Pd4Au [Immm] | PBEsol | density: 13.76 g/cm³ | mean distance to the nearest neighbour: 2.735 Å | lattice constant a: 2.778 Å | lattice constant b: 3.895 Å | lattice constant c: 13.89 Å | mean distance from Pd to its 11 nearest neighbours: 2.761 Å